Task: estimate the LDA result for Pb₂Sn₄S₄TeSe (space group Cm, #8) (1/1 superlattice) (remark: doubtful: it includes the strain energy of another functional's geometry).
Answer: enthalpy of formation -0.41 eV per atom

Q: What does LDA give for PbCdSTe (space group R3m, #160)?
A: The enthalpy of formation is -0.38 eV per atom.

Q: What does PBEsol give for Mn₂Fe₄SiGe (space group P4/mmm, #123) (1/1 superlattice)?
A: The mean density of states in a window of roughly ±0.4 eV centred on EF is 0.888 states/eV per atom, the near-EF spin polarization is -20.43 %, the maximum local spin moment is 2.352 μ_B, the E_MAE (easy axis > 0) is -0.070 meV/atom, the magnetocrystalline anisotropy energy per unit volume (positive values favor an easy axis) is -1.001 MJ/m³ and the M_orb for the most magnetic atomic species is 0.019 μ_B.

Q: What does PET-OMAD-S (machine-learned potential) give for Ta2Rh2CuAu (space group P4mm) (1 + 1 superlattice)?
A: The enthalpy of formation is -0.35 eV per atom.

Q: What does SG4 give for cesium palladium bismuth antimonide (Cs₂PdBiSb) (space group C2/m, #12) (2/2 superlattice)?
A: The electron effective mass m* is 0.22 m₀.

Q: What does PBEsol give for yttrium copper indium carbide (Y₂CuInC) (space group P4/mmm, #123)?
A: The mean density of states in a window of roughly ±0.4 eV centred on EF is 0.703 states/eV per atom.

Task: estimate the r2SCAN result for In2Ag3Au3Sb2 (space group P21/m) (2 + 2 superlattice).
Answer: atomic volume 21.4 Å3/atom

Task: estimate the r2SCAN result for ScNi4Zn (space group F-43m).
Answer: mean density of states in a window of roughly ±0.4 eV centred on EF 0.697 states/eV per atom

Q: What does PBEsol give for intermetallic PdAuIn₃ (space group P2/c, #13) (2/2 superlattice)?
A: The enthalpy of formation is -0.33 eV per atom.

Task: estimate the r2SCAN result for Ti₂Ni₂SiGe (space group Pmc2₁, #26) (4/4 superlattice).
Answer: average distance from Ge to its 9 nearest neighbors 2.513 Å

Task: estimate the r2SCAN result for magnesium cobalt platinum silicide (MgCoPtSi₂) (space group Amm2, #38) (2/2 superlattice).
Answer: ρ 7.340 g/cm³, mean nearest-neighbour distance 2.421 Å, a-axis lattice constant 16.98 Å, b 6.678 Å, cell parameter along the c axis 5.339 Å and average distance from Pt to its 4 nearest neighbors 2.421 Å

Q: What does HSE06 give for intermetallic MnCu₅ (space group Amm2, #38) (remark: not the ground state)?
A: The calculated band gap Eg is 0.00 eV.

Task: estimate the LDA result for tetragonal GeAs.
Answer: atomic volume 20.1 Å3/atom

Q: What does HSE06 give for Bi2TaNbO8 (space group P-1) (2 + 2 superlattice)?
A: The calculated band gap Eg is 3.51 eV.

Task: estimate the OFR2 result for intermetallic AuCuCoSn (space group Pmmm, #47) (remark: doubtful: it includes the strain energy of another functional's geometry).
Answer: enthalpy of formation 0.09 eV per atom

Task: estimate the r2SCAN+D3(BJ) result for LiIn₂AsS₂ (space group I-4m2, #119).
Answer: atomic volume 24.1 Å3/atom